First-principles data

gallium monoarsenide (No. 216), Ga vacancy at the undissociated screw dislocation, Burgers vector 1/2⟨110⟩, line along ⟨110⟩, core structure: glide set, reconstructed with a double period, one defect per 16.0 Å of line | dielectric-dependent r2SCAN hybrid on r2SCAN geometries (remark: the same calculation in r2SCAN missed its lab check in Si; may include the metastable core's own relaxation) | defect–dislocation interaction energy at E$_{F}$ = E$_{g}$/2 above the VBM, attraction counted as positive, charge -1 at the core and -2 in bulk 1.86 eV
Al(111) (clean surface), surface Al atom (bonded to 8 Al, and to F of the adsorbate; 0.3 Å above the adsorbate-free surface's top heavy atom; one of 2 alike) beside reacted MoF6 (split into F4Mo (on Al) and 2 × F (on Al)), at a coverage of 0.91/nm² | RPBE ΔSCF on r2SCAN+rVV10 geometries (remark: its lab check passed, but had no case like this; other products may be lower) | Al 2p3/2 BE (vs. E$_{F}$, one-point calibration to experiment) 72.89 eV | Al 2p3/2 BE shift from the substrate signal 0.25 eV
Pca2₁ HfO$_{2}$ with 6.25% Gd on cation sites, compensated by vacancies on 1.56% of O sites, polar-phase (001) in-plane lattice, ε$_{∥}$ = +1%, this phase in its lowest-energy epitaxial orientation, single quasirandom Hf$_{30}$Gd$_{2}$O$_{63}$ supercell | r2SCAN+rVV10 | effective coordination number of gadolinium 6.4 | average first-shell bond length of Gd 2.295 Å | effective coordination number of hafnium 6.6 | average first-shell bond length of Hf 2.132 Å | effective coordination number of oxygen 3.4 | average first-shell bond length of O 2.137 Å
amorphous GeS2, reaction Ge-S + NH3 → Ge-NH2 + H-S of one molecule with one Ge-S bond, at one 2.14 Å bond picked for a low transition state, with the attacked Ge bonded to 3 S, and the leaving S to 2 Ge at an angle of 100° to the bond | r2SCAN+rVV10 (remark: not checked against measurements; a learned potential made the glass) | reactant complex energy with respect to the isolated molecule and the empty glass -1.95 eV
In-Ga-O in the amorphous phase (In:Ga at. ratio 3:1), Ga atom (bonded to 4 O; 3.92 Å from the defect) at an O vacancy (charge 0; the missing O was bonded to 3 In; nearest metals In at 1.6 Å, In at 2.2 Å, In at 2.6 Å, In at 2.8 Å and Ga at 3.0 Å) | LAK on r2SCAN geometries (remark: such values missed their lab check; a learned potential made the glass) | ⁷¹Ga quadrupole coupling constant (C_Q) 11.3 MHz
unsupported 4-cation-layer slab model of the brookite TiO$_{2}$ (111) surface, planes indexed using lattice constants 9.2, 5.4, 5.1 Å, after adsorption of 4 H$_{2}$O on each face of the 74 Å² cell | LDA on r2SCAN+rVV10 geometries (remark: not checked against measurements; these methods wrongly put other TiO2 phases below rutile) | ΔE vs. bulk rutile (P42/mnm) + free H$_{2}$O at 0 K -93.5 meV per cation | excess energy of the underlying bulk polymorph over bulk rutile (P42/mnm) -31.7 meV per cation
O interstitial in amorphous Ga-Zn-O (Ga:Zn = 2:1), site average | HSE06 (relaxed in HSE06) (remark: a learned potential made the glass; not checked against measurements; a lower hop is often missed) | lowest single-hop barrier (charge -2, the spare oxide ion moves on) 0.99 eV
aqueous conversion of [Co(C2H2N3)(C2H3N3)(H2O)4]⁺ (octahedral, quartet, ligand bound by 2 ring N, protonated at ring N) to [Co(C2H2N3)(C2H3N3)(H2O)3]⁺ (trigonal bipyramidal, quartet, ligand bound by 2 ring N, protonated at ring N), balanced by liquid water; ligand, in any protonation state: 1,2,4-triazole | ωB97M-V/SMD//B3LYP-D4 with no outer waters (remark: not checked against measurements) | standard Gibbs free energy change at 25 °C 12.9 kJ/mol
YF$_{3}$(010), reaction Y* + 3 F* + 2 CO(g) → Y vacancy + YF3(CO)2(g) at a top Y atom (originally bonded to 8 F), A = 1.66 nm² per surface cell | rev-vdW-DF2//r2SCAN+rVV10 (remark: not checked against measurements) | overall reaction energy, normalised to the number of atoms removed 4.64 eV
the aqueous cleavage of the In-P bond of In(OH)2(H2O)-PH2 (a cluster model of InP) by HF, 6 further explicit waters, etchant at 1 mol/L, a path on which the metal first binds the new group | ωB97M-V/SMD//B3LYP-D4 (remark: this method missed its lab check; no saddle was found, so a constrained structure stands in for it; includes the metal's uptake of water; the metal may hold too few waters) | ΔG‡ for In-P bond cleavage via TS3 measured from the separated reactants at 25 °C -11.2 kJ/mol
substrate-free Hf$_{0.5}$Zr$_{0.5}$O$_{2}$ film with a thickness of 6 cation layers, cut parallel to the (111) plane of the polar Pca21 crystal, polar axis c, Hf and Zr in alternate planes, with 1 × (OH⁻ added on the positive face and H⁺ added on the negative face), doped with 1 Ti for Hf per 45 Å² cell, dopants in the outermost cation layer at the polarization's negative face | r2SCAN on r2SCAN+rVV10 geometries (remark: not checked against measurements; sensitive to the arrangement of H) | change in vacuum-level discontinuity on dopant incorporation (surface with positive polarization charge minus surface with negative polarization charge) -0.12 eV
magnesium monoxide, N$_\text{O}$–Sc$_\text{Mg}$ pair, ground-state configuration in each charge state | DD-r2SCAN (remark: the pair may not be bound; the supercell may bias an open shell's anisotropy; not checked against measurements) | lowest principal value of the force dipole tensor at defect charge q = +2, Fermi level at the top of the valence band (positive when it dilates the crystal) 12.1 eV | elastic dipole P$_{mid}$ (intermediate eigenvalue, positive for outward expansion of the crystal), charge +2, E$_{F}$ = VBM 12.6 eV | highest principal component of the elastic dipole tensor, P$_{max}$ (charge state +2, Fermi level at the valence band maximum, positive for expansion of the host) 12.6 eV
the reaction Ti(C6H6)2* → Ti(C6H6)* + C6H6* on Si-terminated C54-TiSi2(111) precovered with 5.5 I per nm², 1.82 nm² cell | RPBE//rev-vdW-DF2 (remark: DFT didn't follow the whole path) | saddle-point energy with respect to the gaseous reactant 0.38 eV
AlSb (110) surface, otherwise clean, reaction Cl* + H* → HCl(g) (recombinative desorption) at two bonded surface atoms (Al-Cl and Sb-H), lateral cell area of 1.61 nm² | transition-state theory on ωB97M-V//r2SCAN+rVV10 (remark: r2SCAN+rVV10 missed its lab check on barriers) | log10 of the rate coefficient for crossing the barrier, in s⁻¹, at 400 °C 0.6 | log10 of the rate coefficient for crossing the barrier, in s⁻¹, at 550 °C 2.9 | log10 of the rate coefficient for crossing the barrier, in s⁻¹, at 700 °C 4.5
gaseous Pt(CO)3(CNMe), name: tricarbonyl(methyl isocyanide)platinum | ωB97M-V//ωB97X-D3(BJ) | Pt 5d contribution to the hole orbital after ionisation without geometry relaxation 50 % | C 2p contribution to the hole orbital after ionisation without geometry relaxation 21 % | C 2s contribution to the hole orbital after ionisation without geometry relaxation 14 % | O 2p contribution to the hole orbital after ionisation without geometry relaxation 10 % | fraction of the vertically ionized orbital outside the occupied free-atom shells 6 % | rms radius of the hole orbital for vertical ionization 1.7 Å
interstitial H near the interface of SiO2 on the polar faces of Al0.25Ga0.75N, 3.4 Å into the Al0.25Ga0.75N from interface 1, the metal face, (0001), of Al0.25Ga0.75N against SiO2, bonded to 1 N at charge +1, bonded to 2 Al + 1 Ga at charge -1 | DFT (r2SCAN) (remark: one site in one model; the H stays a proton, with its electrons on the stack's own atoms; its depth differs with its charge; the same calculation in HSE06 missed its lab check) | effective U for charge state 0 -1.25 eV
monoclinic hafnium(IV) oxide (No. 14), Ba$_\text{Hf}$–Ti$_\text{Hf}$ pair, charge state -2 | DFT (r2SCAN) (remark: such values missed their lab check) | initial-state shift in O 1s core-electron binding energy (ΔCEBE) from its perfect-crystal value, for a single atom 1.1 Å from the defect center -0.21 eV | initial-state shift in O 1s core-electron binding energy (ΔCEBE) from its perfect-crystal value, for a single atom 2.0 Å from the defect center 0.01 eV | initial-state shift in O 1s core-electron binding energy (ΔCEBE) from its perfect-crystal value, for a single atom 2.3 Å from the defect center 0.09 eV | initial-state shift in O 1s core-electron binding energy (ΔCEBE) from its perfect-crystal value, for a single atom 2.7 Å from the defect center -0.73 eV | initial-state shift in O 1s core-electron binding energy (ΔCEBE) from its perfect-crystal value, for a single atom 3.0 Å from the defect center -0.34 eV | initial-state shift in O 1s core-electron binding energy (ΔCEBE) from its perfect-crystal value, for a single atom 3.3 Å from the defect center -0.64 eV
WPt$_{2}$ (No. 71), no grain boundaries, completely diffuse surface scattering, orientation average | PBEsol + a Boltzmann size-effect model (remark: not checked against measurements; its bulk resistivity comes from a calculation that missed its lab check) | ρ$_{film}$ (5 nm, 295 K) 31.9 μΩ-cm | ρ$_{film}$ (10 nm, 295 K) 25.6 μΩ-cm | ρ$_{film}$ (20 nm, 295 K) 22.2 μΩ-cm | ρ$_{film}$ (50 nm, 295 K) 20.3 μΩ-cm
amorphous Ga-Zn oxide (Ga:Zn = 5:1), O atom (neighbours Ga at 1.86 Å (which has 3 O), Ga at 1.88 Å (5 O), Ga at 1.96 Å (5 O); 3.44 Å from the defect) at an O vacancy holding one H (charge 0; as H on metal; the missing O was bonded to 3 Ga and 1 Zn; nearest metals Ga at 1.6 Å, Ga at 1.9 Å, Ga at 2.0 Å, Zn at 2.6 Å and Ga at 3.5 Å) | HSE06 on r2SCAN geometries (remark: a learned potential made the glass; this form is never the stable one in HSE06) | N$_{s}$↑ − N$_{s}$↓ in the atom's PAW sphere 0.008 electrons | α minus β p-electron population in the atom's PAW sphere 0.043 electrons
exchange reaction HfH$_{3}$F(g) + BH$_{3}$(g) → HfH$_{4}$(g) + BH$_{2}$F(g) | ωB97X-D3(BJ) | change in entropy from reactants to products at 298 K and 1 bar 0.0 J/(mol K) | change in zero-point energy on reaction -1.5 kJ/mol
Ga-Zn-O in the amorphous phase (Ga:Zn at. ratio 1:1), Ga atom (neighbours O at 1.82, 1.85 and 1.94 Å; H at 1.63 Å; nearest metal Ga at 2.92 Å; 1.63 Å from the defect) at an O vacancy holding two H (charge 0; as two H on metals; the missing O was bonded to 2 Ga and 1 Zn; nearest metals Ga at 1.8 Å, Zn at 2.0 Å, Zn at 3.0 Å, Zn at 3.1 Å and Ga at 3.2 Å) | HSE06 on r2SCAN geometries (remark: such values missed their lab check; a learned potential made the glass; includes a lasting rearrangement of the glass) | ⁷¹Ga quadrupole coupling constant (C_Q) 15.6 MHz | η (EFG) 0.49
oxygen vacancy near the interface of nitridation-treated SiO$_{2}$ on the polar surfaces of 4H-SiC, 2.3 Å into the amorphous SiO2 from interface 1, the Si face, (0001), of 4H-SiC against nitrided SiO2, total charge +1, reaction: Si-H-Si → Si-Si + H on a nearby anion | hybrid DFT (HSE06) (remark: one path at one site in one model; a higher saddle may be missing; not checked against measurements) | ΔE‡ (forward) 2.81 eV
clean monoclinic ZrO$_{2}$(-111) surface, surface Zr atom (bonded to 6 O, and to Cl of the adsorbate; 1.3 Å below the adsorbate-free surface's top heavy atom; one of 4 alike) beside reacted SiMeCl3 (split into CH3Cl2Si (on O and Zr) and Cl (on Zr)), at a coverage of 0.75/nm² | HSE06 ΔSCF on r2SCAN+rVV10 geometries (remark: its lab check passed, but had no case like this; other products may be lower; less sure for a transition metal in a compound) | Zr 3d5/2 BE shift from the substrate signal 0.08 eV
(0001)-oriented wurtzite Al$_{0.67}$Sc$_{0.33}$N between shorted (111)-oriented platinum electrodes, 8 cation planes, ordered alloy with zigzag minority-cation chains, fcc Pt in-plane strained to the film, abrupt interfaces and one domain, metal atoms of the top electrode's first plane replaced by Mo, polarization pointing out of the film at the top interface | LDA on r2SCAN+rVV10 geometries (remark: the same calculation in HSE06 missed its lab check; an electrode reconstructed) | E$_{C}$ − E$_{F}$ at the interface that the polarisation points away from 1.46 eV | electron Schottky barrier height with polarization pointing toward the interface 1.16 eV | Schottky barrier for holes Φ$_{Bp}$ (P away from the contact) 1.24 eV | Schottky barrier for holes Φ$_{Bp}$ (P toward the contact) 1.54 eV